| compound | case | functional | remark | result |
|---|---|---|---|---|
| amorphous oxide of In and Ga in the atomic ratio 1:5 | O atom (bonded to 1 In and 2 Ga at 1.84 to 2.07 Å) (the higher in coupling of 2 such), defect-free, melt-quenched sample 1 | HSE06 on r2SCAN geometries | such values missed their lab check; a learned potential made the glass | ¹⁷O quadrupole coupling constant (C_Q) 5.65 MHz |
| amorphous In-Ga-Zn-O (In:Ga:Zn = 4:2:3) | O atom (bonded to 2 In and 2 Zn; 3.72 Å from the defect) at interstitial H (charge -1; as a hydroxyl; nearest metals Zn at 2.6 Å, In at 2.6 Å, In at 2.7 Å, Ga at 2.8 Å and Ga at 3.1 Å) | DFT-r2SCAN | such values missed their lab check; a learned potential made the glass; it may ionize in a larger cell; metals trap two of the electrons, and in HSE06 such forms are almost never as stable as charge +1; the sign means little, as η is near 1 | ¹⁷O quadrupole coupling constant (C_Q) 2.53 MHz; quadrupolar asymmetry parameter ηQ 0.91 |
| amorphous In-Ga-Zn-O (In:Ga:Zn = 2:1:1) | O atom (bonded to 1 Ga and 2 Zn at 1.81 to 1.98 Å), defect-free, melt-quenched sample 3 | r2SCAN with semicore states | such values missed their lab check; a learned potential made the glass; the sign means little, as η is near 1 | ¹⁷O quadrupole coupling constant (C_Q) 4.23 MHz |
| amorphous In-Ga-Zn oxide (In:Ga:Zn = 2:2:1) | O atom (bonded to 2 In and 1 Ga at 1.83 to 2.21 Å), defect-free, quenched sample 2 | r2SCAN with semicore states | such values missed their lab check; a learned potential made the glass | ¹⁷O quadrupole coupling constant (C_Q) 5.38 MHz |
| amorphous In-Ga-Zn-O (In:Ga:Zn = 1:4:1) | O atom (bonded to 1 In, 1 Ga and 1 Zn at 1.84 to 2.01 Å), defect-free, melt-quenched sample 1 | LAK on r2SCAN geometries | such values missed their lab check; a learned potential made the glass | ¹⁷O quadrupole coupling constant (C_Q) 5.04 MHz |
| amorphous In-Ga-Zn-O (In:Ga:Zn = 1:2:1) | O atom (bonded to 2 Ga and 2 Zn at 1.89 to 2.32 Å), defect-free, melt-quenched sample 4 | LAK on r2SCAN geometries | such values missed their lab check; a learned potential made the glass | ¹⁷O quadrupole coupling constant (C_Q) 2.80 MHz |
| non-crystalline InGaZnO4 formed by cooling at 3 kelvin per picosecond | O atom (bonded to 2 In, 1 Ga and 1 Zn; 3.90 Å from the defect) at an O vacancy (charge +2; the missing O was bonded to 2 In and 2 Ga; nearest metals Ga at 2.0 Å, Ga at 2.3 Å, In at 2.5 Å, In at 2.5 Å and Ga at 3.0 Å) | HSE06 on r2SCAN geometries | such values missed their lab check; a learned potential made the glass | ¹⁷O quadrupole coupling constant (C_Q) -3.51 MHz |
| amorphous In-Ga-Zn-O (In:Ga:Zn = 3:1:2) | O atom (bonded to 3 In and 1 Zn; 3.99 Å from the defect) at an O vacancy (charge 0; the missing O was bonded to 1 In, 1 Ga and 2 Zn; nearest metals Ga at 1.7 Å, In at 1.9 Å, Zn at 2.4 Å, Zn at 2.9 Å and Zn at 2.9 Å) | DFT-r2SCAN | such values missed their lab check; a learned potential made the glass; includes a lasting rearrangement of the glass | ¹⁷O quadrupole coupling constant (C_Q) -1.45 MHz; quadrupolar asymmetry parameter ηQ 0.78 |
| amorphous In-Ga-Zn-O (In:Ga:Zn = 4:1:1) | O atom (bonded to 3 In; 3.29 Å from the defect) at interstitial H (charge -1; as a hydroxyl; nearest metals Zn at 2.3 Å, In at 2.5 Å, In at 2.6 Å, In at 2.6 Å and In at 2.8 Å) | LAK on r2SCAN geometries | such values missed their lab check; a learned potential made the glass; it may ionize in a larger cell; metals trap two of the electrons, and in HSE06 such forms are almost never as stable as charge +1 | ¹⁷O quadrupole coupling constant (C_Q) 4.08 MHz |
| amorphous In-Ga-Zn-O (In:Ga:Zn = 1:3:2) | O atom (bonded to 1 In and 2 Ga; 2.97 Å from the defect) at an O vacancy holding two H (charge +2; as one H on metal and a hydroxyl; the missing O was bonded to 2 In, 1 Ga and 1 Zn; nearest metals Ga at 1.7 Å, In at 2.2 Å, Zn at 2.6 Å, In at 2.7 Å and Ga at 3.7 Å) | HSE06 on r2SCAN geometries | such values missed their lab check; a learned potential made the glass | ¹⁷O quadrupole coupling constant (C_Q) 4.30 MHz |
| amorphous oxide of Ga and Zn in the atomic ratio 2:1 | O atom (bonded to 3 Ga at 1.86 to 1.92 Å) (the 3rd highest in coupling of 3 such), defect-free, melt-quenched sample 1 | HSE06 on r2SCAN geometries | such values missed their lab check; a learned potential made the glass | ¹⁷O quadrupole coupling constant (C_Q) 5.35 MHz |
| amorphous form of In2O3 | O atom (bonded to 4 In; 2.98 Å from the defect) (the lower in coupling of 2 such) at an O vacancy holding one H (charge +1; as H on metal; the missing O was bonded to 3 In; nearest metals In at 2.3 Å, In at 2.7 Å, In at 2.8 Å, In at 2.8 Å and In at 3.6 Å) | DFT-r2SCAN | such values missed their lab check; a learned potential made the glass | ¹⁷O quadrupole coupling constant (C_Q) 2.32 MHz; quadrupolar asymmetry parameter ηQ 0.50 |